PBE0-D3(BJ)//ωB97X-D3(BJ) run on the gas-phase dissociation MoF2Cl2 → MoF2Cl + Cl (remark: not checked against measurements) finished: BDE at 0 K = 3.35 eV
PBE0-D3(BJ)//ωB97X-D3(BJ) run on unimolecular decomposition of InClI(g) to InCl(g) and I(g) (remark: not checked against measurements) finished: BDE at 0 K = 0.97 eV
CCSD(T)//ωB97X-D3(BJ) run on unimolecular decomposition of HCOOH(g) to HOCH(g) and O(g), parent molecule: formic acid (remark: not checked against measurements) finished: BDE at 0 K = 7.47 eV
CCSD(T)//ωB97X-D3(BJ) run on the gas-phase dissociation CClBrI2 → CClI2 + Br (remark: not checked against measurements) finished: BDE at 0 K = 2.19 eV
PBE0-D3(BJ)//ωB97X-D3(BJ) run on the gas-phase dissociation Zr(SH)3 → Zr(SH)2 + SH (remark: not checked against measurements; a ground state's spin is unsure) finished: BDE at 0 K = 3.94 eV
PBE0-D3(BJ)//ωB97X-D3(BJ) run on the gas-phase dissociation Ir(thd)(CO)2 → Ir(thd)(CO) + CO, thd: 2,2,6,6-tetramethyl-3,5-heptanedionato (remark: not checked against measurements) finished: BDE at 0 K = 3.12 eV
r2SCAN-D4//ωB97X-D3(BJ) run on gas-phase dissociation PH2Ph → PHPh + H (remark: not checked against measurements) finished: BDE at 0 K = 3.06 eV
r2SCAN-D4//ωB97X-D3(BJ) run on the gas-phase dissociation La(iPrCp) → La + iPrCp (remark: not checked against measurements; a ground state's spin is unsure; an atom's spin-orbit lowering may be too small) finished: BDE at 0 K = 3.90 eV